Computed values

Formula & Space group & Theory & Result \\
\hline
HfNbSiGeO$_{8}$ & I$\bar{4}$m2, No. 119 & MACE-MPA-0 (machine-learned potential) & elastic constant C44 78.69 GPa \\
TiTaSi$_{2}$ & R$\bar{3}$m, No. 166 & PET-MAD-S 1.6 (machine-learned potential) & elastic constant C44 113.0 GPa; Poisson's ratio (Hill average) 0.327; longitudinal speed of sound in a polycrystal 5.433 km/s; transverse speed of sound in a polycrystal 2.756 km/s; elastic Debye temperature 361.4 K \\
TaCo$_{2}$ & Fd$\bar{3}$m, No. 227 & PBEsol & elastic constant C44 156.7 GPa; largest spin moment on one atom 0.305 μB; Poisson's ratio (Hill average) 0.281; longitudinal speed of sound in a polycrystal 5.812 km/s; transverse speed of sound in a polycrystal 3.209 km/s; elastic Debye temperature 462.2 K \\
Li$_{2}$AgGe & Fm$\bar{3}$m, No. 225 & LDA & elastic constant C44 63.15 GPa; Poisson's ratio (Hill average) 0.313 \\